Calculated properties

Task: estimate the HSE06+D3(BJ)//r²SCAN+rVV10 result for 4-atom Mo cluster on clean Si(100), p(2×2) asymmetric-dimer reconstruction (best structure from the search, no reaction with the substrate) (remark: the same calculation in r2SCAN+rVV10 missed its lab check; an atom lies within the surface; a much lower form may have been missed; rests on an intact structure that is metastable against reacting with the surface; the flat form isn't level).
Answer: binding energy per atom against free atoms (positive if bound) 4.64 eV and energy to split into adsorbed clusters of 2 and 2 atoms 0.75 eV